BaWO₄(001) covered by PdS₂(001) by r2SCAN+rVV10 with HSE06 band edges => valence band step from BaWO₄ to PdS₂ 2.78 eV, conduction band step from BaWO₄ to PdS₂ -2.53 eV
film of Au(110) on TiCoSb(110) by r2SCAN+rVV10 with HSE06 band edges (remark: this method failed a lab check: a barrier's change between two metals on one substrate) => electron barrier height 0.747 eV, hole barrier height 0.653 eV
cubic HfO₂(110) covered by cubic C(110), coincidence cell 4 by r2SCAN+rVV10 with HSE06 band edges => valence band step from HfO₂ to C 1.60 eV, conduction band step from HfO₂ to C 1.48 eV [lab value: the interface of C with HfO2: valence band offset = 2.6 eV (C's edge is the higher, 120 C ALD film on H-terminated diamond), conduction band offset = 2.7 eV (in size, 120 C ALD film on H-terminated diamond)]
Al(110) grown on BaCu₄S₃(011) by r2SCAN+rVV10 (remark: this method failed a lab check: work of separation) => work of separation 1.43 J/m2
Ni(001) deposited on Ti-terminated 211 MAX-type Ti₂SC(0001) by r2SCAN+rVV10 => work of separation 4.92 J/m2, work of adhesion (lesser of the work of separation and twice the metal surface energy) 4.92 J/m2, equilibrium wetting angle θeq 46.5 deg, separation between the metal and substrate slabs 2.09 Å
Zn₄SeS₃ [R3m] by HSE06 => smallest vertical energy difference, up to 5 eV, between the electron band and the next band near the conduction band edge in HSE06 1.07 eV
ThCl₄(001) grown on monoclinic Ga₂O₃(100) by r2SCAN+rVV10 => work of separation 0.423 J/m2, shortest interatomic distance across the interface 2.45 Å, dipole potential step across the interface 0.454 eV
R-3m LaCuO2(01-12) on Pm-3m BaZrO3(100) by r2SCAN+rVV10 => work of separation 1.09 J/m2, shortest interatomic distance across the interface 2.12 Å, dipole potential step across the interface -0.0281 eV
Pd₂Ge(10-10) grown on Ba₃GeO(010) by r2SCAN+rVV10 (remark: this method failed a lab check: work of separation) => work of separation 1.35 J/m2
CaSi on GaAs(001) by r2SCAN with HSE06 band edges (remark: this method failed a lab check: a barrier's change between two contacts on one III–V crystal; this method failed a lab check: a barrier's change between two nitrides or other such compounds on Si or Ge) => electron barrier height 0.301 eV, hole barrier height 0.925 eV
P4/nmm ZrSiSe(001) on Pnma Ir3Si4(100) by r2SCAN+rVV10 => work of separation 0.986 J/m2, shortest interatomic distance across the interface 2.61 Å, work function of ZrSiSe minus that of Ir₃Si₄ 0.352 eV
Pd(001) deposited on In₂O₃(110) (bixbyite type) by r2SCAN+rVV10 with HSE06 band edges => electron barrier height 0.274 eV
CuGaSe₂(101) covered by TlInSe₂(211) by r2SCAN+rVV10 with HSE06 band edges => valence band step from CuGaSe₂ to TlInSe₂ -0.125 eV, conduction band step from CuGaSe₂ to TlInSe₂ -0.540 eV
Fd-3m Ti2C(100) on Fm-3m Al(100) by r2SCAN+rVV10 => work of separation 2.97 J/m2, shortest interatomic distance across the interface 2.06 Å, work function of Ti₂C minus that of Al -0.414 eV
PtSi(101) grown on LaSeF(0001) by r2SCAN+rVV10 (remark: this method failed a lab check: work of separation) => work of separation 1.01 J/m2
SrMg₅Si₂ (strontium magnesium silicide) [Immm], partner: sapphire(0001), face: (0 0 1) by r2SCAN+rVV10 => work of adhesion to a (0001) sapphire substrate from r2SCAN with rVV10 dispersion 1.74 J/m2, r2SCAN+rVV10 adhesion-to-cohesion ratio on (0001) sapphire 0.99
bilayer with WSi₂N₄ on top of ZrSe₃ by r2SCAN+rVV10 => interlayer binding energy 18.4 meV/Å^2, separation between the two sheets 3.42 Å, interlayer dipole step -0.0844 eV
Pd₂Si(0001) grown on AlInN₂(010) [wurtzite (10-10)] by r2SCAN+rVV10 => shortest interatomic distance across the interface 1.76 Å, dipole potential step across the interface 0.273 eV
InGaSb₂(001) [zincblende (100)] covered by NaF(100) by r2SCAN+rVV10 with HSE06 band edges => valence band step from InGaSb₂ to NaF -5.84 eV, conduction band step from InGaSb₂ to NaF 2.89 eV
P-3m1 TiSe2(0001) on Fm-3m Fe3Si(111) by r2SCAN+rVV10 => shortest interatomic distance across the interface 2.29 Å
P63/mmc K3As(10-10) on Fd-3m ZnGa2O4(111) by r2SCAN+rVV10 with HSE06 band edges => valence band step from ZnGa₂O₄ to K₃As 3.34 eV, conduction band step from ZnGa₂O₄ to K₃As -0.347 eV
bilayer with SnS on top of ZrNBr by r2SCAN+rVV10 with HSE06 band edges (remark: this method failed a lab check: barrier for holes) => valence band step from SnS to ZrNBr -1.94 eV
Pm-3m LaZn(110) on Fm-3m NiSi2(110), fit 2 by r2SCAN+rVV10 => work of separation 2.44 J/m2, shortest interatomic distance across the interface 2.49 Å, work function of LaZn minus that of NiSi₂ -1.56 eV
monolayer MoS2 on Ir(110) by r2SCAN+rVV10 with HSE06 band edges (remark: this method failed a lab check: a barrier's change between two contacts, against spectra) => electron barrier height 0.899 eV, hole barrier height 1.18 eV